{"formula": "H–Si(100)(2×1) with one Si–H bond per dimer atom", "case": "B atom (in BCl2; bonded to 2 Cl, and to Si of the surface) of the adsorbed product of the step Si-H* + BCl3 → Si-BCl2* + HCl, adsorbed at a surface density of 0.85 × 10¹⁴ per cm²", "xc": "HSE06 ΔSCF on r2SCAN+rVV10 geometries", "remark": "its lab check passed, but had no case like this; the product may have lower forms; less sure, as electrons probably drifted into a level that the hole pulls down", "BE(B 1s) relative to E_vac of the surface prior to adsorption (single-line experimental calibration) [eV]": 195.97}
{"formula": "pristine NiSi(010) in the Pnma setting with b as the smallest lattice parameter", "case": "B atom (bonded to 4 H and B) of intact adsorbed B2H6, adsorbed at a surface density of 0.89 × 10¹⁴ per cm²", "xc": "PBEsol ΔSCF on r2SCAN+rVV10 geometries", "remark": "its lab check passed, but had no case like this; the thin slab distorts; the surface is metastable, as it has a lower form; at best metastable, as a reacted form is lower; a bond of the surface opens", "E_B(B 1s) (E_F = 0, calibrated to one experimental line) [eV]": 189.22}
{"formula": "SiO2 (amorphous, 4.1 surface F per nm²)", "case": "B atom (in BCl2; bonded to 2 Cl, and to O of the surface) of reacted BCl3 (split into BCl2 (on O) and Cl (on Si)), adsorbed at a surface density of 0.69 × 10¹⁴ per cm²", "xc": "HSE06 ΔSCF on r2SCAN+rVV10 geometries", "remark": "its lab check passed, but had no case like this; one small patch, and a learned potential made the glass; the surface is metastable, as it has a lower form; other products may be lower", "BE(B 1s) relative to E_vac of the surface prior to adsorption (single-line experimental calibration) [eV]": 199.63}
{"formula": "Mo(110) (clean surface)", "case": "B atom (in B2H5; bonded to 3 H and B, and to 2 Mo of the surface) of reacted B2H6 (split into B2H5 (on Mo) and H (on Mo)), adsorbed at a surface density of 0.89 × 10¹⁴ per cm²", "xc": "RPBE ΔSCF on r2SCAN+rVV10 geometries", "remark": "its lab check passed, but had no case like this; other products may be lower", "E_B(B 1s) (E_F = 0, calibrated to one experimental line) [eV]": 189.02}
{"formula": "Al2O3 (amorphous, 7.2 surface F per nm²)", "case": "B atom (bonded to 3 Cl, and to O of the surface) of intact adsorbed BCl3, adsorbed at a surface density of 0.90 × 10¹⁴ per cm²", "xc": "HSE06 ΔSCF on r2SCAN+rVV10 geometries", "remark": "its lab check passed, but had no case like this; one small patch, and a learned potential made the glass; the surface is metastable, as it has a lower form; partly dissociated, with a bond stretched by over 18%; at best metastable, as a reacted form is lower; a bond of the surface opens", "BE(B 1s) relative to E_vac of the surface prior to adsorption (single-line experimental calibration) [eV]": 199.44}
{"formula": "clean RuAl(110) surface", "case": "B atom (bonded to 4 H and B, and to Ru of the surface) of intact adsorbed B2H6, adsorbed at a surface density of 1.00 × 10¹⁴ per cm²", "xc": "RPBE ΔSCF on r2SCAN+rVV10 geometries", "remark": "its lab check passed, but had no case like this; at best metastable, as a reacted form is lower", "E_B(B 1s) (E_F = 0, calibrated to one experimental line) [eV]": 190.16}
{"formula": "a-Si3N4 with 4.3 NH2/nm² and 4.3 NH/nm²", "case": "B atom (bonded to 3 F, and to N of the surface) of intact adsorbed BF3, adsorbed at a surface density of 0.86 × 10¹⁴ per cm²", "xc": "PBEsol ΔSCF on r2SCAN+rVV10 geometries", "remark": "its lab check passed, but had no case like this; one small patch, and a learned potential made the glass; the surface is metastable, as it has a lower form", "BE(B 1s) relative to E_vac of the surface prior to adsorption (single-line experimental calibration) [eV]": 197.85}
{"formula": "monoclinic HfO2(-111) hydroxylated to 2.3 bridged and 2.3 terminal OH groups/nm²", "case": "B atom (in B2H6; bonded to 4 H) of reacted B2H6 (rearranged), adsorbed at a surface density of 0.76 × 10¹⁴ per cm²", "xc": "PBEsol ΔSCF on r2SCAN+rVV10 geometries", "remark": "its lab check passed, but had no case like this; other products may be lower", "BE(B 1s) relative to E_vac of the surface prior to adsorption (single-line experimental calibration) [eV]": 193.99}
{"formula": "Rh(111) (clean surface)", "case": "B atom (bonded to 3 H, and to 3 Rh of the surface) of intact adsorbed BH3, adsorbed at a surface density of 1.01 × 10¹⁴ per cm²", "xc": "r2SCAN ΔSCF on r2SCAN+rVV10 geometries", "remark": "its lab check passed, but had no case like this", "E_B(B 1s) (E_F = 0, calibrated to one experimental line) [eV]": 188.83}
{"formula": "p(2×2)-O/Ir(111) (0.25 ML, fcc hollow)", "case": "B atom (bonded to 3 Cl, and to O of the surface) of intact adsorbed BCl3, adsorbed at a surface density of 0.98 × 10¹⁴ per cm²", "xc": "RPBE ΔSCF on r2SCAN+rVV10 geometries", "remark": "its lab check passed, but had no case like this; partly dissociated, with a bond stretched by over 18%; a bond of the surface opens", "E_B(B 1s) (E_F = 0, calibrated to one experimental line) [eV]": 191.32}
{"formula": "bare C54-TiSi2(001)", "case": "B atom (bonded to 4 H and B) of intact adsorbed B2H6, coverage 0.64 per nm²", "xc": "PBEsol ΔSCF on r2SCAN+rVV10 geometries", "remark": "its lab check passed, but had no case like this; the thin slab distorts; the surface is metastable, as it has a lower form; at best metastable, as a reacted form is lower; a charge-transfer final state, so the main line may lie higher", "E_B(B 1s) (E_F = 0, calibrated to one experimental line) [eV]": 189.61}